Calculated properties

We ran r2SCAN+D3(BJ) on MoSSe3Ta [P3m1] and found that its formation energy from the elements is -0.9 eV per atom.
We ran PET-OMAD-S (machine-learned potential) on HNaSeZn [R-3m] ((11-20) plane strained biaxially by -1.5%) and found that its volume per atom is 18 Å³ per atom.
When AgAlMg2Te4 [I-42m] is calculated with PBEsol+D3(BJ), the volume per atom is 30 Å³ per atom.
We ran DFT (PBEsol) on ordered Ge0.5Si0.5C [P-4m2] (external pressure of 2 GPa) and found that its volume per atom is 11 Å³ per atom.
When AsCa2ClMg2Se2 [Imm2] is calculated with DFT-LDA, the orientationally averaged electronic relative permittivity εr,∞ is 6.688 and the directionally averaged long-wavelength refractive index is 2.586.
When Au6In [P4/mmm] is calculated with DFT-LDA, the calculated bandgap energy is 0.0 eV.
We ran HSE06 hybrid DFT on Cu2NiSe2SiTe2 [C2] and found that its calculated bandgap energy is 0.0 eV.
We ran PET-MAD-S 1.6 (machine-learned potential) on Cu5Ta [P4/mmm] (remark: doubtful: it relaxed to a cell whose proportions differ from the given one's by over 8%; without LO-TO splitting) and found that its highest Γ-point phonon frequency is 231 1/cm.
We ran PET-OMat-S (machine-learned potential) on IrCuAl4 [I422] and found that its volume per atom is 15 Å³ per atom.
We ran DFT (PBEsol) on CdMgSe2TeZn [Cm] and found that its bulk modulus K is 48 GPa.
We ran DFT-LDA on CGa2 [P-3m1] (constrained to the Al2C lattice) and found that its DOS within ~0.2 eV of EF is 0.250 states/eV per atom and its mean Fermi speed is 7.080 10⁵ m/s.
When Cr6Hf2Ta3Zr [Cmmm] is calculated with PET-OMat-S (machine-learned potential), the Hill shear modulus is 48.49 GPa, the Young's modulus (Voigt–Reuss–Hill average) is 130.7 GPa, the Voigt-Reuss-Hill Poisson ratio ν_VRH is 0.347, the vL (polycrystal) is 4.285 km/s, the vt (polycrystal) is 2.072 km/s and the elastic Debye temperature θD is 275.4 K.
We ran DFT (PBEsol) on ordered SrS0.25Se0.75 [Pmmm] and found that its lowest zone-centre optic mode frequency (negative when imaginary) is 69.36 1/cm, its orientationally averaged electronic relative permittivity εr,∞ is 5.260, its Tr(κL)/3 at 300 K is 7.944 W/(m·K), its isotropic average of the lattice thermal conductivity tensor at 300 K in the absence of isotopic disorder is 8.133 W/(m·K) and its directionally averaged long-wavelength refractive index is 2.294.
We ran DFT-LDA on AgF6GaTl2 [P-3m1] (remark: doubtful: it includes the strain energy of another functional's geometry) and found that its formation energy from the elements is -2.0 eV per atom.
When AlC2Hf5 [P-6m2] is calculated with r2SCAN meta-GGA, the DOS within ~0.2 eV of EF is 0.355 states/eV per atom.
We ran WC on CIn2NSc6 [Fm-3m] and found that its DOS within ~0.4 eV of EF is 0.358 states/eV per atom.
When AsB4P2Sb [P3m1] is calculated with r2SCAN meta-GGA, the volume per atom is 14 Å³ per atom.
We ran LDA (VWN) on InLaPt4 [F-43m] and found that its DOS within ~0.2 eV of EF is 0.474 states/eV per atom.
We ran vdW-DF2 on ilmenite-type IrMnO3 (remark: not the ground state; doubtful: it includes the strain energy of another functional's geometry) and found that its formation energy from the elements is -1.4 eV per atom.
When Cl3InK [R3] ((0001) plane strained biaxially by +0.5%) is calculated with DFT (PBEsol) (remark: without LO-TO splitting), the highest Γ-point phonon frequency is 248 1/cm.
We ran HISS on layered perovskite F4MnRb2 and found that its total magnetic moment per atom is 0.0 μB per atom.
When B2Ir2LaN [I4/mmm] is calculated with r2SCAN-L, the volume per atom is 13 Å³ per atom.
When Ag5Sn [C2] is calculated with MACE-MPA-0 (machine-learned potential), the lowest zone-centre optic mode frequency (negative when imaginary) is 54.65 1/cm.
When Ta3Ni [Pm-3n] is calculated with TM, the volume per atom is 16 Å³ per atom.